Computed values

Si1 Ti1 Y1 (001) surface (P4/nmm), outermost layer Y, subsurface Si
functional: DFT (r2SCAN)
mean tensile surface stress (τ11 + τ22)/2: 1.5 N/m

monoclinic double perovskite Sr2CoWO6 (001) surface, outermost layer a half layer of Sr, subsurface O
functional: r²SCAN+U
μ_loc (topmost Co atoms): 2.53 μB

B-Ta2O5 (C2/c), Sc on Ta's site
functional: DD-RSH-CAM
remark: further charges may be stable
emission FWHM at room temperature for electron capture in charge state -1: 0.83 eV

C18H30CdN4O6S2 (110) surface (P-1), outermost layer H (out of C3H), subsurface H, H (out of CNH), C (out of CH), H, a half layer of H, H (out of CH), CN (out of CNH), CH, 2 H, OH3, 3 C (out of C3H) and C
functional: r²SCAN+rVV10
theoretical band gap at the surface: 2.91 eV

B5 Lu3 O12 (Pmna), Lu_i, growth conditions most conducive to defect formation
functional: r²SCAN with HSE06 band edges
E_f(q = +3, EF = E_VBM): -6.07 eV
E_f(q = +2, EF = E_VBM): -1.39 eV
E_f(q = +1, EF = E_VBM): 3.95 eV
E_f(q = 0, EF = E_VBM): 9.74 eV
E_f(q = -1, EF = E_VBM): 16.48 eV
E_f(q = -2, EF = E_VBM): 23.61 eV

Ni0.125Mg0.875S (Fm-3m), chemically disordered alloy
functional: DFT (r2SCAN)
average magnitude of the local Ni spin moment (atomic spheres): 1.48 μB

Y2(CN2)3 (C2/m), interstitial Li
functional: r²SCAN with HSE06 band edges
ε(+1/0) − Ev: 3.35 eV
Ec − ε(+1/0): 0.22 eV

Fe3 N2 (012) surface (Pbcm), outermost layer N (out of Fe2N2), subsurface N (out of FeN), Fe, Fe, Fe (out of FeN) and Fe2N2
functional: DFT (r2SCAN)
work function: 4.38 eV